First-principles data

| formula | symmetry | functional | result |
|---|---|---|---|
| CuMn4InSe8 | No. 216 | r2SCAN | G-modulus 19.7 GPa; modulus of elasticity 53.8 GPa; ν 0.37; ρ_calc 5.50 g/cc; bulk modulus B 67.0 GPa; universal anisotropy index A^U 2.0 |
| Sr2TmTaO6 | No. 14 | r2SCAN | Tm 5d PDOS per atom integrated over occupied states 1.3; VBM-referenced center of mass of the occupied Tm 5d partial DOS -2.24 eV; Ta 5d PDOS per atom integrated over occupied states 2.4; VBM-referenced center of mass of the occupied Ta 5d partial DOS -3.11 eV; O 2p PDOS per atom integrated over occupied states 5.1; VBM-referenced center of mass of the occupied O 2p partial DOS -1.58 eV |
| Rh2PtAl | No. 65 | r2SCAN | volume-specific absorption cross-section σ_abs/V of a small sphere in H₂O (400–700 nm) 16 μm²/μm³; volume-specific absorption cross-section σ_abs/V of a small sphere in H₂O (700–1350 nm) 3.3 μm²/μm³ |
| Sc3Cu2 | No. 127 | r2SCAN | spectral width of the indefinite-permittivity range 0.00 eV; avg. Im ε_inter for λ from 800 to 2500 nm 47 |
| Rh3PtGe2 | No. 26 | r2SCAN | ε1 at 633 nm -0.70; absorptive part ε2 of the complex permittivity for 633 nm light 22 |
| Cr2VI6 | C2/m | r²SCAN+U+rVV10 shifted to the HSE06 gap | real part of the refractive index at 589 nm with the electric field 4° off the a axis 1.94; refractive index at 589 nm for light polarized nearly perpendicular to the ab plane 2.26; refractive index at 589 nm for light polarized along b 2.47 |
| Fe3Rh4Al | No. 47 | r2SCAN | unscreened Drude plasma energy 4.48 eV; minimum unscreened ħω_p over polarizations 3.89 eV; energy of the lowest plasmon mode 15.14 eV; solar-weighted absorptance of an optically thick sample 43 %; T_vis of a 10 nm film 17 %; spectral width of the indefinite-permittivity range 0.00 eV |
| CaAuIn2 | Cmcm | r2SCAN | L* value 81; CIELAB red-green coordinate a* 0.00; b* value -5; colour coordinate C* (CIELAB) 5 |
| NaVO2 | C2/m | r²SCAN+U | mean atoms-in-molecules (AIM) basin volume for Na 7.5 Å3; mean atoms-in-molecules (AIM) basin volume for V 8.0 Å3; mean atoms-in-molecules (AIM) basin volume for O 13.2 Å3 |
| Ca2AgGa2 | No. 127 | r2SCAN | free-carrier plasma frequency 3.57 eV; r.m.s. Fermi speed 5.18 ×10⁵ m/s; bulk resistivity × electron mean free path 21.6 ×10⁻¹⁶ Ω m²; min. plasma freq. 3.56 eV; maximum plasma frequency 3.60 eV; resistivity scaling figure of merit ρλ for the best axis 18.5 ×10⁻¹⁶ Ω m² |
| VO(AsO4) | Pna21 | r2SCAN | calculated smallest valence-to-conduction band separation at the same k-point 2.19 eV |
| BFO | No. 148 | r²SCAN+U | ⟨q_Bader⟩(Bi) 1.78 e; ⟨q_Bader⟩(Fe) 1.96 e; ⟨q_Bader⟩(O) -1.25 e |
| Mg12In3Al | No. 123 | r2SCAN | ⟨q_Bader⟩(Mg) 1.15 e; ⟨q_Bader⟩(In) -3.32 e; ⟨q_Bader⟩(Al) -3.84 e |
| CoTi(PO4)2 | No. 2 | r²SCAN+U | mean atoms-in-molecules (AIM) basin volume for Co 9.7 Å3; mean atoms-in-molecules (AIM) basin volume for Ti 7.1 Å3; mean atoms-in-molecules (AIM) basin volume for P 2.8 Å3; mean atoms-in-molecules (AIM) basin volume for O 14.7 Å3 |
| Sc2Sb | No. 139 | r2SCAN | Fermi-level density of states g(EF) in the presence of SOC 0.87 per eV per atom |
| C14H20Cl4N2O4U | No. 2 | r²SCAN+rVV10 | Cl 3p PDOS per atom integrated over occupied states 5.5; VBM-referenced center of mass of the occupied Cl 3p partial DOS -1.25 eV |